Calculated properties

## AsSe<sub>2</sub> [C2/m]
r2SCAN+D4 results
calculated E<sub>gap</sub>: 0.76 eV

## Rb2MgI4 [I4/mmm]
DFT-HSE06 results
calculated E<sub>gap</sub>: 3.55 eV

## pyrochlore Ir<sub>2</sub>Ca<sub>2</sub>O<sub>7</sub>
r2SCAN+rVV10 results
calculated E<sub>gap</sub>: 0.00 eV

## YIn(AsO4)2 [I-4m2]
DFT-HSE06 results
calculated E<sub>gap</sub>: 4.50 eV

## Al<sub>31</sub>InN<sub>32</sub> [P-43m]
DFT-r2SCAN results
calculated E<sub>gap</sub>: 3.89 eV

## Mg4Hg11CrS16 [I-42m]
DFT-HSE06 results
calculated E<sub>gap</sub>: 1.15 eV

## Ta<sub>7</sub>InO<sub>19</sub> [P-6c2], start: r²SCAN
GW (G0W0 from r2SCAN) results
calculated E<sub>gap</sub>: 3.94 eV

## Al<sub>8</sub>Mg<sub>16</sub>Ag<sub>7</sub>RbTe<sub>32</sub> [I-42m]
HSEsol results
calculated E<sub>gap</sub>: 2.58 eV

## Ag<sub>2</sub>SrSiSe<sub>4</sub> [I-42m]
DFT-HSE06 results
calculated E<sub>gap</sub>: 0.94 eV

## calcite-type GaBO3 [R-3c]
evGW0 results
calculated E<sub>gap</sub>: 7.58 eV

## Bi<sub>2</sub>PbS<sub>4</sub> [R-3m]
HSE06+D3 results
calculated E<sub>gap</sub>: 1.17 eV

## BeCu<sub>2</sub>GeS<sub>4</sub> [I-42m]
DFT-HSE06 results
calculated E<sub>gap</sub>: 1.53 eV